DFT results

Task: estimate the MACE-MPA-0 (machine-learned potential) result for Na4NiPtSe4 [Cm].
Answer: transverse speed of sound in a polycrystal 1.584 km/s and elastic Debye temperature 187.9 K

Q: What does PET-OMat-S (machine-learned potential) give for Ta8Ni3Pt [#89]?
A: The transverse speed of sound in a polycrystal is 2.278 km/s and the elastic Debye temperature is 300.7 K.